HSE06 run on (11-20) GaCuAu2Sc4 surface (R-3m, No. 166), 9.4 Å thick layer (remark: doubtful: it includes the strain energy of another functional's geometry) finished: surface energy σ = 1.2 J m-2
AM05 run on (010) Hg4MgTe5 surface (R3m, No. 160), 9.2 Å thick layer (remark: doubtful: it includes the strain energy of another functional's geometry) finished: surface energy σ = 0.2 J m-2
r2SCAN+SOC run on (100) Al2Ga2Mg surface (I4/mmm, No. 139), 8.2 Å thick layer finished: surface energy σ = 0.8 J m-2
PBEsol run on (11-20) SrBaCl4 surface (R-3m, No. 166), 7.5 Å thick layer finished: surface energy σ = 0.3 J m-2
HSE06 run on (010) Pb3TeO4I2 surface (Amm2, No. 38), 11.4 Å thick layer finished: surface energy σ = 0.3 J m-2
HSE12s run on Nb2Co3Cu (Ama2), (110) surface, 8.5 Å film (remark: doubtful: it includes the strain energy of another functional's geometry) finished: surface energy σ = 2.1 J m-2
PBEsol run on (100) Ga6Mg2Ba surface (Immm, No. 71), 8.6 Å thick layer finished: surface energy σ = 0.8 J m-2
r2SCAN+SOC run on (110) MgSrBa2 surface (P4mm, No. 99), 9.0 Å thick layer (remark: doubtful: it includes the strain energy of another functional's geometry) finished: surface energy σ = 0.4 J m-2
PET-OMAD-S (machine-learned potential) run on (101) ZrPdAs2 surface (P4/nmm, No. 129), 14.2 Å thick layer finished: surface energy σ = 1.2 J m-2
r2SCAN run on (100) GaNi4Fe3 surface (I4/mmm, No. 139), 7.1 Å thick layer (remark: doubtful: it includes the strain energy of another functional's geometry) finished: surface energy σ = 2.2 J m-2
r2SCAN run on Fr2KAlCl6 (Fm-3m), (110) surface, 7.5 Å film finished: surface energy σ = 0.2 J m-2
SCAN run on Ba2CaS3 (Immm), (100) surface, 8.6 Å film (remark: doubtful: it includes the strain energy of another functional's geometry) finished: surface energy σ = 0.8 J m-2
HSE06 run on Bi2AsS2 (C2/m), (010) surface, 6.1 Å film finished: surface energy σ = 0.5 J m-2
r2SCAN+D4+SOC run on (10-11) Ag2CaLi2P2 surface (R-3m, No. 166), 7.3 Å thick layer finished: surface energy σ = 1.1 J m-2
r2SCAN run on Ta2Nb2CN3 (P-3m1), (11-20) surface, 4.6 Å film finished: surface energy σ = 2.7 J m-2
r2SCAN+rVV10 run on (11-20) AuPt2Fe surface (R-3m, No. 166), 8.3 Å thick layer (remark: doubtful: it includes the strain energy of another functional's geometry) finished: surface energy σ = 2.2 J m-2
LDA run on ZrTi3N2 (Amm2), (010) surface, 3.5 Å film (remark: doubtful: it includes the strain energy of another functional's geometry) finished: surface energy σ = 2.5 J m-2
PET-MAD-S 1.6 (machine-learned potential) run on (110) Pd3PtW2 surface (Pmm2, No. 25), 9.0 Å thick layer finished: surface energy σ = 2.1 J m-2
HISS run on (110) InAgZr2 surface (P4/mmm, No. 123), 4.4 Å thick layer (remark: doubtful: it includes the strain energy of another functional's geometry) finished: surface energy σ = 1.5 J m-2
LDA run on ScTaRuFe (F-43m), (110) surface, 6.6 Å film (remark: doubtful: it includes the strain energy of another functional's geometry) finished: surface energy σ = 2.7 J m-2
r2SCAN run on (11-20) Bi6AuPd surface (R-3, No. 148), 7.0 Å thick layer (remark: doubtful: the cells may differ in a second way, such as a distortion that only some of them made, so their differences needn't come from the stated change) finished: surface energy σ = 0.4 J m-2
r2SCAN run on (100) Mn2B surface (I4/mcm, No. 140), 7.5 Å thick layer (remark: doubtful: it includes the strain energy of another functional's geometry) finished: surface energy σ = 2.8 J m-2
r2SCAN+rVV10 run on (100) MgRb2Cl2I2 surface (I4/mmm, No. 139), 10.2 Å thick layer finished: surface energy σ = 0.3 J m-2
MACE-MPA-0 (machine-learned potential) run on HoAgTe2 (P-421m), (001) surface, 9.3 Å film finished: surface energy σ = 0.3 J m-2
r2SCAN run on (10-10) CdPdLa surface (P-62m, No. 189), 19.8 Å thick layer finished: surface energy σ = 1.1 J m-2
LDA run on (111) Cu2P surface (Fm-3m, No. 225), 15.6 Å thick layer (remark: doubtful: it includes the strain energy of another functional's geometry) finished: surface energy σ = 0.9 J m-2
r2SCAN+rVV10 run on (11-20) NbScC2 surface (P6_3/mmc, No. 194), 6.4 Å thick layer (remark: doubtful: it includes the strain energy of another functional's geometry) finished: surface energy σ = 3.0 J m-2
PBEsol run on (010) Ni2Ti4P3 surface (Amm2, No. 38), 21.4 Å thick layer finished: surface energy σ = 2.4 J m-2
r2SCAN run on Li3NbO4 (I4/mmm), (100) surface, 4.1 Å film finished: surface energy σ = 0.5 J m-2
HSE06 run on Ti2Mo2N3 (I4/mmm), (100) surface, 10.5 Å film (remark: doubtful: it includes the strain energy of another functional's geometry) finished: surface energy σ = 1.9 J m-2
r2SCAN+SOC run on (111) Al2Y6N surface (Fm-3m, No. 225), 11.0 Å thick layer (remark: doubtful: it includes the strain energy of another functional's geometry) finished: surface energy σ = 1.1 J m-2
MACE-MPA-0 (machine-learned potential) run on (110) CrGdO4 zircon surface, 7.6 Å thick layer finished: surface energy σ = 0.7 J m-2